1. TlFeS2O8 (space group R-3, No. 148): r2SCAN+U electrons per atom (filled shells, S 3p) 1.2, band centre from the valence band top (filled shells, S 3p) -6.32 eV, electrons per atom (filled shells, O 2p) 4.9, band centre from the valence band top (filled shells, O 2p) -3.10 eV